Calculated properties

r2SCAN+rVV10 gives a cluster of 4 iron atoms on an octahedrally coordinated (1T) HfS2 monolayer (remark: this method missed its lab check; reactions weren't searched for, so a lower one may exist) a ΔE (surface-bond-breaking vs lowest-energy intact configuration) of -0.01 eV.

PBEsol predicts that a 3-atom Ni cluster on bare RuO2(110) (remark: the slab's magnetism may be an artefact; the same calculation in r2SCAN+rVV10 missed its lab check; reactions weren't searched for, so a lower one may exist) has a ΔE (surface-bond-breaking vs lowest-energy intact configuration) of -0.36 eV.

r2SCAN+rVV10 predicts that cobalt cluster (n = 2) on a monolayer MoTe2 support (remark: this method missed its lab check; reactions weren't searched for, so a lower one may exist) has a ΔE (surface-bond-breaking vs lowest-energy intact configuration) of -1.67 eV.

r2SCAN+rVV10 predicts that 4-atom niobium cluster on the (111) surface of aluminum (remark: this method missed its lab check; reactions weren't searched for, so a lower one may exist) has a ΔE (surface-bond-breaking vs lowest-energy intact configuration) of -2.35 eV.